1. BN [F-43m], Mn on B's site, charge 0, spin 2, about D2d symmetry, nucleus: B with 4 N at 1.54 to 1.58 Å, 2.6 Å from the atom with the most spin, mean of 8 alike: r²SCAN on HSE06 geometries (remark: the ground state is unsure; in a test radical the isotropic part was over 25% off the all-electron value) ¹¹B Fermi contact term A_iso 3.90 MHz, ¹¹B anisotropic hyperfine constant b (A∥ = a + 2b) 1.34 MHz